Li₂PtIn (F-43m), wavelength: 633, thickness: 10 | PBEsol | yellowness (b*): 20 | chroma C*: 20 | fraction of incident solar radiation absorbed by a flat surface: 23 % | visible light transmittance of a film 10 nm thick: 52 % | photon-energy span of the hyperbolic band: 0.00 eV | 633 nm reflectivity contrast between light polarizations: 0 points
FeAl₂TiN₄ (P3m1), wavelength: 555, thickness: 200 | r2SCAN | yellowness (b*): -1 | chroma C*: 3 | fraction of incident solar radiation absorbed by a flat surface: 66 % | visible light transmittance of a film 200 nm thick: 1 %
Cu₅CoGa₂S₈ (I-4m2), wavelength: 555, thickness: 200 | r2SCAN | yellowness (b*): 6 | chroma C*: 10 | fraction of incident solar radiation absorbed by a flat surface: 65 % | visible light transmittance of a film 200 nm thick: 3 % | photon-energy span of the hyperbolic band: 0.00 eV | 555 nm reflectivity contrast between light polarizations: 1 points
VRuIr₆ (Pm-3m), wavelength: 633, thickness: 10 | r2SCAN | yellowness (b*): -1 | chroma C*: 1 | fraction of incident solar radiation absorbed by a flat surface: 26 % | visible light transmittance of a film 10 nm thick: 8 % | photon-energy span of the hyperbolic band: 0.00 eV | 633 nm reflectivity contrast between light polarizations: 0 points